Calculated properties

Formula  Symmetry  Case  Method  Remark  Transition level ε(0/+) measured from the VBM [eV]  Transition level ε(0/+) measured down from the CBM [eV]
monoclinic ZrO2  P21/c  Y on Zr's site, net spin 2 μB at charge +1 and 1 μB at charge 0, in a metastable form at charge +1  DD-r2SCAN  the same atoms are lower as another defect; the host itself traps this carrier about as well  0.66  5.35